Computed values

compound	system	functional	remark	result
OH-terminated amorphous Al₂O₃ (7.2 OH nm⁻²)	reaction [C4H9O3P]H* + Ru(EtCp)2 → [C4H9O3P]Ru(EtCp)* + EtCpH (Ru(EtCp)2 = bis(ethylcyclopentadienyl)ruthenium) at a full inhibitor layer of butylphosphonic acid (bound by BuPO3H2 + OH* → PC4H10O3* + H2O; 5.4 per nm²), less one molecule per cell,, 1.11 nm² of surface per supercell	optB88-vdW//r²SCAN+rVV10	not checked against measurements; one patch of a glass that a learned potential made; the reference layer relaxed to a lower form; the slab has a lower form	ΔETS (vs. separated reactants) 1.13 eV; activation barrier relative to the adsorbed state 2.26 eV; energy of the adsorbed products relative to the separated reactants 0.34 eV; reaction energy from the separated reactants to the separated products 1.15 eV
β-Si3N4(0001) with 6.0 OH and 6.0 NH per nm²	reaction O-H* + MoO2Cl2 → O-MoO2Cl* + HCl at a full inhibitor layer of bis(dimethylamino)dimethylsilane (bound by SiMe2(NMe2)2 + H* → SiC4H12N* + C2H7N; 2.0 per nm²), less one molecule per cell,, 1.50 nm² cell	r²SCAN+rVV10	not checked against measurements; the slab has a lower form	ΔETS (vs. separated reactants) 0.10 eV; activation barrier relative to the adsorbed state 1.03 eV; energy of the adsorbed products relative to the separated reactants -0.59 eV; reaction energy from the separated reactants to the separated products -0.05 eV
clean Ru(0001)	reaction Ru(EtCp)2 → C14H17Ru* + H* (by C-H scission; Ru(EtCp)2 = bis(ethylcyclopentadienyl)ruthenium) at a full inhibitor layer of diethyl sulfide (bound by Et2S → C2H5S* + C2H5*; 2.5 per nm²), 1.57 nm² of surface per supercell	rev-vdW-DF2//r²SCAN+rVV10	not checked against measurements; an unconfirmed saddle; the inhibitors move aside, over an unknown barrier	ΔETS (vs. separated reactants) 0.91 eV; activation barrier relative to the adsorbed state 1.62 eV; ΔE‡ shift of the TS level by the inhibitor (inhibited − uninhibited, best site on each) 2.74 eV
clean W(110)	reaction [C11H19O2]* + HfCp(NMe2)3 → NMe2* + [C11H19O2]Hf(C5H5)(NMe2)2* (HfCp(NMe2)3 = (cyclopentadienyl)tris(dimethylamido)hafnium) at a full inhibitor layer of 2,2,6,6-tetramethyl-3,5-heptanedione (enol) (bound by Hthd → C11H19O2* + ½ H2; 1.3 per nm²), 1.48 nm² of surface per supercell	optB88-vdW//r²SCAN+rVV10	not checked against measurements; from a constrained structure, not a true saddle	ΔETS (vs. separated reactants) 5.41 eV; activation barrier relative to the adsorbed state 6.34 eV
OH-terminated amorphous SiO₂ (4.1 OH nm⁻²)	reaction O-H* + Hf(NMe2)4 → O-Hf(NMe2)3* + HNMe2 (Hf(NMe2)4 = tetrakis(dimethylamido)hafnium) at a full inhibitor layer of acetic acid (bound by AcOH + OH* → C2H3O2* + H2O; 3.4 per nm²), less one molecule per cell,, 1.45 nm² of surface per supercell	rev-vdW-DF2//r²SCAN+rVV10	not checked against measurements; from a constrained structure, not a true saddle; one patch of a glass that a learned potential made; the slab has a lower form	ΔETS (vs. separated reactants) -0.72 eV; activation barrier relative to the adsorbed state 0.05 eV
OH-terminated amorphous HfO₂ (6.7 OH nm⁻²)	reaction O-H* + Hf(NMe2)4 → O-Hf(NMe2)3* + HNMe2 (Hf(NMe2)4 = tetrakis(dimethylamido)hafnium) at a full inhibitor layer of methanethiol (bound by MeSH + OH* → CH3S* + H2O; 3.3 per nm²), 1.19 nm² of surface per supercell	r²SCAN+rVV10	not checked against measurements; from a constrained structure, not a true saddle; one patch of a glass that a learned potential made	ΔETS (vs. separated reactants) -1.32 eV; ΔE‡ shift of the TS level by the inhibitor (inhibited − uninhibited, best site on each) 0.74 eV